rs-MgO (16-f.u. supercell, 4 Mg replaced with Be), one quasi-random cell, (001) film at -1% biaxial strain, space group P1, pseudocubic axes a ≤ b, single domain at 0 K and fixed strain
functional: r2SCAN+rVV10 with PBEsol's Born charges and ε∞
remark: not checked against measurements; r2SCAN+rVV10 missed a lab check of how strain shifts anatase's soft mode; r2SCAN+rVV10 misses the rise in permittivity seen in real (Be,Mg)O films
P_ind normal to the film (E = 1 MV/cm, softer sense): 0.86 μC/cm²
volumetric energy storage density (ESD) at 1 MV/cm across the film thickness in the softer bias polarity: 0.44 J/cm³

oxygen-deficient Al-doped rutile TiO₂ (2 Ti-site Al and 1 O vacancy in 16 f.u.), energetically most favorable arrangement found, (001) epilayer strained to match RuO₂, Cm space group, axes of the rutile parent cell with a ≤ b, single-domain fixed-cell response at 0 K
functional: DFT-PBEsol
remark: the same calculation in r2SCAN+rVV10 missed its lab check; the rutile cell can't hold a distortion that may lower it; functionals disagree on whether it's polar; the cell is polar, so this may be a frozen ferroelectric's response; r2SCAN+rVV10 missed a lab check of how strain shifts anatase's soft mode; undoped rutile TiO2 comes out much too soft
P_ind normal to the film (E = 1 MV/cm, softer sense): 23.31 μC/cm²
volumetric energy storage density (ESD) at 1 MV/cm across the film thickness in the softer bias polarity: 6.45 J/cm³

perovskite-type SrTiO₃, (111) film at 0% biaxial strain, space group Cc, pseudocubic axes a ≤ b ≤ c, single domain at 0 K and fixed strain
functional: DFT-PBEsol
remark: the same calculation in r2SCAN+rVV10 missed its lab check; functionals disagree on whether it's polar; seems to include a switch that may be irreversible; the cell is polar, so this may be a frozen ferroelectric's response; its symmetry isn't settled; r2SCAN+rVV10 missed a lab check of how strain shifts anatase's soft mode; omits the quantum motion that keeps real SrTiO3 non-polar
P_ind normal to the film (E = 1 MV/cm, softer sense): 50.90 μC/cm²
volumetric energy storage density (ESD) at 1 MV/cm across the film thickness in the softer bias polarity: 4.10 J/cm³

perovskite SrTiO3 with 3 Ba for Sr in 4 formula units, lowest arrangement found, (110) film at 0% biaxial strain, space group Pm, pseudocubic axes a ≤ b, single domain at 0 K and fixed strain
functional: DFT-PBEsol
remark: the same calculation in r2SCAN+rVV10 missed its lab check; for one orientation of the dopants; the cell is polar, so this may be a frozen ferroelectric's response; r2SCAN+rVV10 missed a lab check of how strain shifts anatase's soft mode; omits the quantum motion that keeps real SrTiO3 non-polar
P_ind normal to the film (E = 1 MV/cm, softer sense): 6.53 μC/cm²
volumetric energy storage density (ESD) at 1 MV/cm across the film thickness in the softer bias polarity: 3.58 J/cm³

perovskite (SrTiO₃)_8 containing 4 substitutional Ca at Sr positions, one quasi-random cell, (111) film at 0% biaxial strain, space group P1, pseudocubic axes a ≤ b ≤ c, single domain at 0 K and fixed strain
functional: r2SCAN+rVV10 with PBEsol's Born charges and ε∞
remark: this method missed its lab check; the perovskite cell's tilts and polarity may come from its cation order; the cell is polar, so this may be a frozen ferroelectric's response; r2SCAN+rVV10 missed a lab check of how strain shifts anatase's soft mode; omits the quantum motion that keeps real SrTiO3 non-polar
P_ind normal to the film (E = 1 MV/cm, softer sense): 15.21 μC/cm²
volumetric energy storage density (ESD) at 1 MV/cm across the film thickness in the softer bias polarity: 6.54 J/cm³

rutile TiO2 with 2 Al for Ti and 1 O vacancy in 16 formula units, lowest arrangement found, (110) film at -2% biaxial strain, space group Fmm2, the ideal rutile cell's axes a ≤ b, single domain at 0 K and fixed strain
functional: DFT-PBEsol
remark: the same calculation in r2SCAN+rVV10 missed its lab check; the rutile cell can't hold a distortion that may lower it; for one orientation of the dopants; r2SCAN+rVV10 missed a lab check of how strain shifts anatase's soft mode; undoped rutile TiO2 comes out much too soft
P_ind normal to the film (E = 1 MV/cm, softer sense): 3.65 μC/cm²
volumetric energy storage density (ESD) at 1 MV/cm across the film thickness in the softer bias polarity: 1.92 J/cm³

rock-salt MgO with 1 Be for Mg in 16 formula units, (001) film at -2% biaxial strain, space group Cm, pseudocubic axes a ≤ b, single domain at 0 K and fixed strain
functional: DFT-PBEsol
remark: not checked against measurements; r2SCAN+rVV10 missed a lab check of how strain shifts anatase's soft mode; r2SCAN+rVV10 misses the rise in permittivity seen in real (Be,Mg)O films
P_ind normal to the film (E = 1 MV/cm, softer sense): 1.05 μC/cm²
volumetric energy storage density (ESD) at 1 MV/cm across the film thickness in the softer bias polarity: 0.53 J/cm³

oxygen-deficient Ga-doped rutile TiO₂ (2 Ti-site Ga and 1 O vacancy in 8 f.u.), (001) film, biaxial strain η = -2%, minimum-energy configuration among those sampled, Cm space group, ideal rutile coordinates with a ≤ b, single domain, strain-clamped, at 0 K
functional: DFT (LDA)
remark: the same calculation in r2SCAN+rVV10 missed its lab check; functionals disagree on whether it's polar; r2SCAN+rVV10 missed a lab check of how strain shifts anatase's soft mode; undoped rutile TiO2 comes out much too soft
P_ind normal to the film (E = 1 MV/cm, softer sense): 4.57 μC/cm²
volumetric energy storage density (ESD) at 1 MV/cm across the film thickness in the softer bias polarity: 2.29 J/cm³

oxygen-deficient Al-doped rutile TiO₂ (2 Ti-site Al and 1 O vacancy in 8 f.u.), (110) film, biaxial strain η = 0%, minimum-energy configuration among those sampled, Cm space group, ideal rutile coordinates with a ≤ b, single domain, strain-clamped, at 0 K
functional: DFT (LDA)
remark: the same calculation in r2SCAN+rVV10 missed its lab check; r2SCAN+rVV10 missed a lab check of how strain shifts anatase's soft mode; undoped rutile TiO2 comes out much too soft
P_ind normal to the film (E = 1 MV/cm, softer sense): 3.39 μC/cm²
volumetric energy storage density (ESD) at 1 MV/cm across the film thickness in the softer bias polarity: 1.78 J/cm³

Al-doped rutile TiO₂ with 1 Al replacing Ti and 1 interstitial H per 8 formula units, coherent (110) epitaxy on MoO₂, most stable of the configurations tested, P1, ideal rutile setting with a ≤ b, single-domain state at 0 K, strain held fixed
functional: DFT (LDA)
remark: the same calculation in r2SCAN+rVV10 missed its lab check; r2SCAN+rVV10 missed a lab check of how strain shifts anatase's soft mode; undoped rutile TiO2 comes out much too soft
P_ind normal to the film (E = 1 MV/cm, softer sense): 4.38 μC/cm²
volumetric energy storage density (ESD) at 1 MV/cm across the film thickness in the softer bias polarity: 2.21 J/cm³

rutile TiO2 with 1 Zr for Ti in 8 formula units, (101) film clamped to the lattice of SnO2, space group P1, the ideal rutile cell's axes, single domain at 0 K and fixed strain
functional: DFT-PBEsol
remark: the same calculation in r2SCAN+rVV10 missed its lab check; for one orientation of the dopants; the cell is polar, so this may be a frozen ferroelectric's response; r2SCAN+rVV10 missed a lab check of how strain shifts anatase's soft mode; undoped rutile TiO2 comes out much too soft
P_ind normal to the film (E = 1 MV/cm, softer sense): 11.26 μC/cm²
volumetric energy storage density (ESD) at 1 MV/cm across the film thickness in the softer bias polarity: 5.61 J/cm³

perovskite SrTiO3 with 1 Hf for Ti in 4 formula units, (110) film at 0% biaxial strain, space group P1, pseudocubic axes a ≤ b, single domain at 0 K and fixed strain
functional: DFT-PBEsol
remark: the same calculation in r2SCAN+rVV10 missed its lab check; for one orientation of the dopants; seems to include a switch that may be irreversible; the cell is polar, so this may be a frozen ferroelectric's response; r2SCAN+rVV10 missed a lab check of how strain shifts anatase's soft mode; omits the quantum motion that keeps real SrTiO3 non-polar
P_ind normal to the film (E = 1 MV/cm, softer sense): 34.94 μC/cm²
volumetric energy storage density (ESD) at 1 MV/cm across the film thickness in the softer bias polarity: 9.03 J/cm³

perovskite-type NaTaO₃, (001) film at +3% biaxial strain, space group Cc, pseudocubic axes a ≤ b, single domain at 0 K and fixed strain
functional: r2SCAN+rVV10 with PBEsol's Born charges and ε∞
remark: this method missed its lab check; the field probably drives it into or near another form; the cell is polar, so this may be a frozen ferroelectric's response; r2SCAN+rVV10 missed a lab check of how strain shifts anatase's soft mode; the soft mode is very sensitive to the pseudopotentials
P_ind normal to the film (E = 1 MV/cm, softer sense): 7.07 μC/cm²
volumetric energy storage density (ESD) at 1 MV/cm across the film thickness in the softer bias polarity: 3.46 J/cm³

perovskite SrTiO3 with 4 Ba for Sr in 8 formula units, one quasi-random cell, (001) film clamped to the lattice of SrRuO3, space group P42mc, pseudocubic axes a ≤ b, single domain at 0 K and fixed strain
functional: DFT-PBEsol
remark: the same calculation in r2SCAN+rVV10 missed its lab check; for one orientation of the dopants; the cell is polar, so this may be a frozen ferroelectric's response; r2SCAN+rVV10 missed a lab check of how strain shifts anatase's soft mode; omits the quantum motion that keeps real SrTiO3 non-polar
P_ind normal to the film (E = 1 MV/cm, softer sense): 3.72 μC/cm²
volumetric energy storage density (ESD) at 1 MV/cm across the film thickness in the softer bias polarity: 1.90 J/cm³

rutile TiO2 with 2 Al for Ti and 1 O vacancy in 16 formula units, lowest arrangement found, (101) film strained 50% of the way to the lattice of MoO2, space group P1, the ideal rutile cell's axes, single domain at 0 K and fixed strain
functional: DFT-PBEsol
remark: the same calculation in r2SCAN+rVV10 missed its lab check; the rutile cell can't hold a distortion that may lower it; for one orientation of the dopants; seems to include a switch that may be irreversible; the cell is polar, so this may be a frozen ferroelectric's response; r2SCAN+rVV10 missed a lab check of how strain shifts anatase's soft mode; undoped rutile TiO2 comes out much too soft
P_ind normal to the film (E = 1 MV/cm, softer sense): 33.66 μC/cm²
volumetric energy storage density (ESD) at 1 MV/cm across the film thickness in the softer bias polarity: 5.00 J/cm³

perovskite-type BaTiO₃, (110) film at -2% biaxial strain, space group Amm2, pseudocubic axes a ≤ b, single domain at 0 K and fixed strain
functional: DFT (LDA)
remark: the same calculation in r2SCAN+rVV10 missed its lab check; the field probably drives it into or near another form; the cell is polar, so this may be a frozen ferroelectric's response; r2SCAN+rVV10 missed a lab check of how strain shifts anatase's soft mode
P_ind normal to the film (E = 1 MV/cm, softer sense): 8.65 μC/cm²
volumetric energy storage density (ESD) at 1 MV/cm across the film thickness in the softer bias polarity: 5.12 J/cm³

oxygen-deficient Al-doped rutile TiO₂ (2 Ti-site Al and 1 O vacancy in 16 f.u.), energetically most favorable arrangement found, (110) epilayer strained to match IrO₂, Cm space group, axes of the rutile parent cell with a ≤ b, single-domain fixed-cell response at 0 K
functional: DFT-PBEsol
remark: the same calculation in r2SCAN+rVV10 missed its lab check; the rutile cell can't hold a distortion that may lower it; for one orientation of the dopants; the cell is polar, so this may be a frozen ferroelectric's response; r2SCAN+rVV10 missed a lab check of how strain shifts anatase's soft mode; undoped rutile TiO2 comes out much too soft
P_ind normal to the film (E = 1 MV/cm, softer sense): 4.27 μC/cm²
volumetric energy storage density (ESD) at 1 MV/cm across the film thickness in the softer bias polarity: 2.12 J/cm³

perovskite (SrTiO₃)_4 containing 3 substitutional Ba at Sr positions, lowest arrangement found, (001) film clamped to the lattice of SrVO3, space group P4mm, pseudocubic axes a ≤ b, single domain at 0 K and fixed strain
functional: DFT (LDA)
remark: the same calculation in r2SCAN+rVV10 missed its lab check; functionals give different forms of the perovskite cell; for one orientation of the dopants; the cell is polar, so this may be a frozen ferroelectric's response; r2SCAN+rVV10 missed a lab check of how strain shifts anatase's soft mode; omits the quantum motion that keeps real SrTiO3 non-polar
P_ind normal to the film (E = 1 MV/cm, softer sense): 1.76 μC/cm²
volumetric energy storage density (ESD) at 1 MV/cm across the film thickness in the softer bias polarity: 0.87 J/cm³

perovskite-type CaTiO₃, (111) film at +2% biaxial strain, space group Pc, pseudocubic axes a ≤ b ≤ c, single domain at 0 K and fixed strain
functional: r2SCAN+rVV10 with PBEsol's Born charges and ε∞
remark: this method missed its lab check; seems to include a switch that may be irreversible; the cell is polar, so this may be a frozen ferroelectric's response; r2SCAN+rVV10 missed a lab check of how strain shifts anatase's soft mode; r2SCAN+rVV10 overestimates undoped CaTiO3's permittivity
P_ind normal to the film (E = 1 MV/cm, softer sense): 24.89 μC/cm²
volumetric energy storage density (ESD) at 1 MV/cm across the film thickness in the softer bias polarity: 11.09 J/cm³

perovskite-type SrTiO₃, (110) film clamped to the lattice of SrRuO3, space group Cc, pseudocubic axes a ≤ b, single domain at 0 K and fixed strain
functional: DFT-PBEsol
remark: the same calculation in r2SCAN+rVV10 missed its lab check; functionals disagree on how polar it is; seems to include a switch that may be irreversible; the cell is polar, so this may be a frozen ferroelectric's response; r2SCAN+rVV10 missed a lab check of how strain shifts anatase's soft mode; omits the quantum motion that keeps real SrTiO3 non-polar
P_ind normal to the film (E = 1 MV/cm, softer sense): 43.67 μC/cm²
volumetric energy storage density (ESD) at 1 MV/cm across the film thickness in the softer bias polarity: 4.20 J/cm³

perovskite (SrTiO₃)_4 containing 1 substitutional Zr at Ti positions, pseudomorphic (001) film on SrVO₃, P4 structure, pseudocubic setting a ≤ b, monodomain, 0 K, strain held fixed
functional: DFT-PBEsol
remark: the same calculation in r2SCAN+rVV10 missed its lab check; for one orientation of the dopants; the cell is polar, so this may be a frozen ferroelectric's response; r2SCAN+rVV10 missed a lab check of how strain shifts anatase's soft mode; omits the quantum motion that keeps real SrTiO3 non-polar
P_ind normal to the film (E = 1 MV/cm, softer sense): 4.06 μC/cm²
volumetric energy storage density (ESD) at 1 MV/cm across the film thickness in the softer bias polarity: 2.05 J/cm³

perovskite SrTiO3 with 1 La for Sr and 1 Al for Ti in 4 formula units, lowest arrangement found, (110) film at +2% biaxial strain, space group P1, pseudocubic axes a ≤ b, single domain at 0 K and fixed strain
functional: DFT (LDA)
remark: the same calculation in r2SCAN+rVV10 missed its lab check; functionals disagree on how polar it is; for one orientation of the dopants; the cell is polar, so this may be a frozen ferroelectric's response; r2SCAN+rVV10 missed a lab check of how strain shifts anatase's soft mode; omits the quantum motion that keeps real SrTiO3 non-polar
P_ind normal to the film (E = 1 MV/cm, softer sense): 12.29 μC/cm²
volumetric energy storage density (ESD) at 1 MV/cm across the film thickness in the softer bias polarity: 4.47 J/cm³

rutile TiO₂ with 1 Ti replaced by Al and 1 by Ta in a supercell of 8 formula units, energetically most favorable arrangement found, (110) epilayer strained to match RuO₂, Cm space group, axes of the rutile parent cell with a ≤ b, single-domain fixed-cell response at 0 K
functional: DFT (LDA)
remark: the same calculation in r2SCAN+rVV10 missed its lab check; for one orientation of the dopants; seems to include a switch that may be irreversible; the cell is polar, so this may be a frozen ferroelectric's response; r2SCAN+rVV10 missed a lab check of how strain shifts anatase's soft mode; undoped rutile TiO2 comes out much too soft
P_ind normal to the film (E = 1 MV/cm, softer sense): 23.31 μC/cm²
volumetric energy storage density (ESD) at 1 MV/cm across the film thickness in the softer bias polarity: 9.91 J/cm³

oxygen-deficient Mg-doped rutile TiO₂ (1 Ti-site Mg and 1 O vacancy in 8 f.u.), coherent (110) epitaxy on RuO₂, most stable of the configurations tested, P1, ideal rutile setting with a ≤ b, single-domain state at 0 K, strain held fixed
functional: r2SCAN+rVV10 with PBEsol's Born charges and ε∞
remark: this method missed its lab check; for one orientation of the dopants; the cell is polar, so this may be a frozen ferroelectric's response; r2SCAN+rVV10 missed a lab check of how strain shifts anatase's soft mode; undoped rutile TiO2 comes out much too soft
P_ind normal to the film (E = 1 MV/cm, softer sense): 10.59 μC/cm²
volumetric energy storage density (ESD) at 1 MV/cm across the film thickness in the softer bias polarity: 5.60 J/cm³

rutile TiO2 with 1 Al for Ti and 1 Ta for Ti in 8 formula units, lowest arrangement found, (101) film clamped to the lattice of IrO2, space group P1, the ideal rutile cell's axes, single domain at 0 K and fixed strain
functional: r2SCAN+rVV10 with PBEsol's Born charges and ε∞
remark: this method missed its lab check; for one orientation of the dopants; r2SCAN+rVV10 missed a lab check of how strain shifts anatase's soft mode; undoped rutile TiO2 comes out much too soft
P_ind normal to the film (E = 1 MV/cm, softer sense): 9.68 μC/cm²
volumetric energy storage density (ESD) at 1 MV/cm across the film thickness in the softer bias polarity: 4.87 J/cm³

perovskite (SrTiO₃)_8 containing 4 substitutional Ca at Sr positions, one quasi-random cell, (110) film clamped to the lattice of SrRuO3, space group P1, pseudocubic axes a ≤ b, single domain at 0 K and fixed strain
functional: r2SCAN+rVV10 with PBEsol's Born charges and ε∞
remark: this method missed its lab check; the perovskite cell's tilts and polarity may come from its cation order; functionals give different space groups; for one orientation of the dopants; the cell is polar, so this may be a frozen ferroelectric's response; r2SCAN+rVV10 missed a lab check of how strain shifts anatase's soft mode; omits the quantum motion that keeps real SrTiO3 non-polar
P_ind normal to the film (E = 1 MV/cm, softer sense): 12.88 μC/cm²
volumetric energy storage density (ESD) at 1 MV/cm across the film thickness in the softer bias polarity: 6.17 J/cm³

rutile-structured TiO₂ with Ti-site Ge substitution (1 in 8 f.u.), (110) film coherently strained to RuO₂, space group Cm, ideal rutile axes with a ≤ b, single domain, constant strain, T = 0 K
functional: r2SCAN+rVV10 with PBEsol's Born charges and ε∞
remark: this method missed its lab check; for one orientation of the dopants; the cell is polar, so this may be a frozen ferroelectric's response; r2SCAN+rVV10 missed a lab check of how strain shifts anatase's soft mode; undoped rutile TiO2 comes out much too soft
P_ind normal to the film (E = 1 MV/cm, softer sense): 14.85 μC/cm²
volumetric energy storage density (ESD) at 1 MV/cm across the film thickness in the softer bias polarity: 5.66 J/cm³

perovskite (SrTiO₃)_4 containing 3 substitutional Ba at Sr positions, lowest arrangement found, (001) film clamped to the lattice of LaNiO3, space group P4mm, pseudocubic axes a ≤ b, single domain at 0 K and fixed strain
functional: r2SCAN+rVV10 with PBEsol's Born charges and ε∞
remark: this method missed its lab check; for one orientation of the dopants; the cell is polar, so this may be a frozen ferroelectric's response; r2SCAN+rVV10 missed a lab check of how strain shifts anatase's soft mode; omits the quantum motion that keeps real SrTiO3 non-polar
P_ind normal to the film (E = 1 MV/cm, softer sense): 1.48 μC/cm²
volumetric energy storage density (ESD) at 1 MV/cm across the film thickness in the softer bias polarity: 0.74 J/cm³

anatase TiO₂ with 1 Ti replaced by Si in a supercell of 8 formula units, (101) film at +2% biaxial strain, space group Cm, the ideal anatase cell's axes, single domain at 0 K and fixed strain
functional: DFT (LDA)
remark: the same calculation in r2SCAN+rVV10 missed its lab check; r2SCAN+rVV10 missed a lab check of how strain shifts anatase's soft mode
P_ind normal to the film (E = 1 MV/cm, softer sense): 2.77 μC/cm²
volumetric energy storage density (ESD) at 1 MV/cm across the film thickness in the softer bias polarity: 1.38 J/cm³

rutile-structured TiO₂ with Ti-site Zr substitution (1 in 8 f.u.), single-domain pseudomorphic (101) film on MoO₂, P1 symmetry, referred to the ideal rutile axes, at constant strain and 0 K
functional: r2SCAN+rVV10 with PBEsol's Born charges and ε∞
remark: this method missed its lab check; for one orientation of the dopants; the cell is polar, so this may be a frozen ferroelectric's response; r2SCAN+rVV10 missed a lab check of how strain shifts anatase's soft mode; undoped rutile TiO2 comes out much too soft
P_ind normal to the film (E = 1 MV/cm, softer sense): 12.97 μC/cm²
volumetric energy storage density (ESD) at 1 MV/cm across the film thickness in the softer bias polarity: 6.53 J/cm³

perovskite SrTiO3 with 1 Ba for Sr in 4 formula units, (001) film at -3% biaxial strain, space group Cmm2, pseudocubic axes a ≤ b, single domain at 0 K and fixed strain
functional: DFT (LDA)
remark: the same calculation in r2SCAN+rVV10 missed its lab check; for one orientation of the dopants; the cell is polar, so this may be a frozen ferroelectric's response; r2SCAN+rVV10 missed a lab check of how strain shifts anatase's soft mode; omits the quantum motion that keeps real SrTiO3 non-polar
P_ind normal to the film (E = 1 MV/cm, softer sense): 3.55 μC/cm²
volumetric energy storage density (ESD) at 1 MV/cm across the film thickness in the softer bias polarity: 1.82 J/cm³

perovskite BaTiO3, (111) film clamped to the lattice of SrRuO3, space group R3m, pseudocubic axes a ≤ b ≤ c, single domain at 0 K and fixed strain
functional: DFT-PBEsol
remark: the same calculation in r2SCAN+rVV10 missed its lab check; the cell is polar, so this may be a frozen ferroelectric's response; r2SCAN+rVV10 missed a lab check of how strain shifts anatase's soft mode
P_ind normal to the film (E = 1 MV/cm, softer sense): 6.61 μC/cm²
volumetric energy storage density (ESD) at 1 MV/cm across the film thickness in the softer bias polarity: 3.60 J/cm³